Calculated properties

With DD-PBE0 on HSE06 geometries, we obtain for Ta on the Si site (Ta_Si) in 4H-SiC (4H polytype, charge -1, spin 1, on the quasi-cubic site of Si, about C3v symmetry, nucleus: Si with 4 C at 1.83 to 1.90 Å, 3.14 Å from the atom with the most spin, mean of 6 alike) (remark: the isotropic part lacks core polarization) a ²⁹Si Fermi contact term of -27.1 MHz and an axial spin-dipolar term b of the ²⁹Si A-tensor (A∥ = a_iso + 2b) of -1.13 MHz.